Computed values

[PBEsol] anatase TiO₂:La,F (1 La replacing Ti, 1 F replacing O, 8-formula-unit cell), lowest-energy configuration found, relaxed to zero stress, space group P1, parent anatase axes with a ≤ b, single domain at 0 K and constant strain (remark: the same calculation in r2SCAN+rVV10 missed its lab check; a very soft mode makes the permittivity uncertain along one axis; functionals give different space groups; the cell is polar, so this may be a frozen ferroelectric's response): lowest principal static k-value = 28.3, intermediate principal value of the static permittivity tensor = 40.0, largest principal zero-frequency dielectric constant = 145
[LDA] Sn-doped rutile TiO₂ (1 Sn replacing Ti in 8 formula units), (101) film commensurately strained to RuO₂, P1̄ symmetry, axes in the ideal rutile setting, single-domain response at constant strain and 0 K (remark: the same calculation in r2SCAN+rVV10 missed its lab check; functionals disagree on whether it's polar; for one orientation of the dopants; undoped rutile TiO2 comes out much too soft): lowest principal static k-value = 122, intermediate principal value of the static permittivity tensor = 130, largest principal zero-frequency dielectric constant = 360
[r2SCAN+rVV10 with PBEsol's Born charges and ε∞] perovskite-phase SrTiO₃ with 1 zinc substituted for titanium and 1 oxygen vacancy for every 8 formula units, lowest-energy configuration found, zero stress, space group P1, pseudocubic axes a ≤ b ≤ c, single-domain response at 0 K and constant strain (remark: this method missed its lab check; a very soft mode makes the permittivity uncertain along one axis; functionals disagree over twofold along one direction; the cell is polar, so this may be a frozen ferroelectric's response; its symmetry isn't settled; omits the quantum motion that keeps real SrTiO3 non-polar): lowest principal static k-value = 181, intermediate principal value of the static permittivity tensor = 202, largest principal zero-frequency dielectric constant = 830
[r2SCAN+rVV10 with PBEsol's Born charges and ε∞] perovskite SrSnO3, (110) film at 0% biaxial strain, space group Pnma, pseudocubic axes a ≤ b, single domain at 0 K and fixed strain (remark: not checked against measurements; functionals give different space groups): lowest principal static k-value = 14.7, intermediate principal value of the static permittivity tensor = 16.3, largest principal zero-frequency dielectric constant = 17.1
[PBEsol] rutile-phase TiO₂ containing 4 Al in place of Ti and 2 vacant O sites per 16 formula units, lowest arrangement found, stress-free, space group C2/m, the ideal rutile cell's axes a ≤ b, single domain at 0 K and fixed strain (remark: the same calculation in r2SCAN+rVV10 missed its lab check; undoped rutile TiO2 comes out much too soft): lowest principal static k-value = 17.7, intermediate principal value of the static permittivity tensor = 25.8, largest principal zero-frequency dielectric constant = 50.9
[LDA] perovskite SrHfO3 with 1 Mg for Sr in 8 formula units, stress-free, space group Pm, pseudocubic axes a ≤ b ≤ c, single domain at 0 K and fixed strain (remark: the same calculation in r2SCAN+rVV10 missed its lab check): lowest principal static k-value = 22.9, intermediate principal value of the static permittivity tensor = 25.8, largest principal zero-frequency dielectric constant = 27.8
[r2SCAN+rVV10 with PBEsol's Born charges and ε∞] anatase TiO₂ co-doped with 1 Ca substituting for Ti and 2 interstitial H per 8 formula units, lowest-energy configuration found, relaxed to zero stress, space group P1, parent anatase axes with a ≤ b, single domain at 0 K and constant strain (remark: this method missed its lab check; the cell is polar, so this may be a frozen ferroelectric's response): lowest principal static k-value = 21.9, intermediate principal value of the static permittivity tensor = 35.3, largest principal zero-frequency dielectric constant = 43.1
[r2SCAN+rVV10 with PBEsol's Born charges and ε∞] Ruddlesden-Popper Ba3Zr2O7, stress-free, space group I4/mmm, the ideal Ruddlesden-Popper cell's axes a ≤ b, single domain at 0 K and fixed strain (remark: functionals give different space groups): lowest principal static k-value = 23.8, intermediate principal value of the static permittivity tensor = 42.2, largest principal zero-frequency dielectric constant = 42.3